First-principles data

MoNi2Sn in Fm-3m, +1.5% biaxial strain in the (001) plane, other dimensions held by MACE-MPA-0 (machine-learned potential) -> ΔE vs. the undeformed cell 7.326 meV atom⁻¹, half-trace of the in-plane stress tensor (compression negative) 5.224 GPa